Task: estimate the HSE06 with spin–orbit coupling result for holes in SrMgGe (Pnma).
Answer: highest power factor over relaxation time (300 K) 5.5 ×10¹⁰ W/(m K² s), highest power factor over relaxation time (600 K) 18 ×10¹⁰ W/(m K² s) and highest power factor over relaxation time (900 K) 33 ×10¹⁰ W/(m K² s)

Q: What does r²SCAN+rVV10 give for trigonal WMo3Se4S4 (P3m1) (at 600 K)?
A: The median speed (heat carriers along the best direction) is 2.8 km/s and the median lifetime (heat carriers along the best direction) is 16 ps.

Q: What does r2SCAN give for trigonal LaGaIrO6 (P-31c) (at 600 K)?
A: The lattice thermal conductivity is 2.0 W/(m K), the isotopically pure lattice thermal conductivity is 2.0 W/(m K), the lattice thermal conductivity in 100 nm grains is 1.8 W/(m K), the lattice thermal diffusivity is 0.69 mm²/s, the isochoric heat capacity is 2.90 MJ/(m³ K) and the heat capacity weighted anharmonic linewidth percent of frequency is 5.3.

Q: What does r²SCAN+rVV10 give for rhombohedral RbLaSeS (R3m) (at 600 K)?
A: The frequency below which heat is carried (50%) is 51 cm-1 and the frequency below which heat is carried (90%) is 95 cm-1.

Q: What does r²SCAN+U give for trigonal NiZrTeO6 (P-31c) (at 300 K)?
A: The lattice thermal conductivity is 4.4 W/(m K), the isotopically pure lattice thermal conductivity is 4.5 W/(m K), the lattice thermal conductivity in 100 nm grains is 3.2 W/(m K), the lattice thermal diffusivity is 1.7 mm²/s, the isochoric heat capacity is 2.63 MJ/(m³ K) and the heat capacity weighted anharmonic linewidth percent of frequency is 2.2.

Task: estimate the r²SCAN+U result for La2Ni2O5 (C2/c).
Answer: net magnetic moment 0.0 μB per atom

Q: What does r2SCAN give for orthorhombic LiNdGeO4 (Pbcn) (at 300 K)?
A: The median free path (heat carriers) is 35 nm, the median speed (heat carriers) is 3.1 km/s and the median lifetime (heat carriers) is 9.4 ps.

Q: What does r2SCAN give for orthorhombic CsAlH4?
A: The rms displacement along one axis at 0 K (Cs) is 0.057 Å, the rms displacement along one axis at 0 K (Al) is 0.079 Å and the rms displacement along one axis at 0 K (H) is 0.184 Å.

Q: What does r²SCAN with spin–orbit coupling give for p-type carriers in rhombohedral KBrF6 (R-3m)?
A: The highest power factor over relaxation time (300 K) is 14 ×10¹⁰ W/(m K² s), the highest power factor over relaxation time (600 K) is 21 ×10¹⁰ W/(m K² s) and the highest power factor over relaxation time (900 K) is 21 ×10¹⁰ W/(m K² s).

Task: estimate the r2SCAN result for LaSb5O12 (R-3m) (at 600 K).
Answer: frequency below which heat is carried (50%) 52 cm-1 and frequency below which heat is carried (90%) 283 cm-1

Q: What does r2SCAN give for Ta5Ga3 (I4/mcm)?
A: The zero point swelling is 0.25 % of volume, the volume at 300 K is 16.71 Å³/atom, the density at 300 K is 13.84 g/cm³, the static bulk modulus is 194 GPa, the bulk modulus at 0 K is 193 GPa and the bulk modulus at 300 K is 190 GPa.

Q: What does HSE06 with spin–orbit coupling give for mobile electrons in monoclinic SrAuScTe3 (P2_1/m)?
A: The Seebeck coefficient at 300 K (doping 1e+18 per cm³) is -406 μV/K, the Seebeck coefficient at 300 K (doping 1e+19 per cm³) is -215 μV/K and the Seebeck coefficient at 300 K (doping 1e+20 per cm³) is -71 μV/K.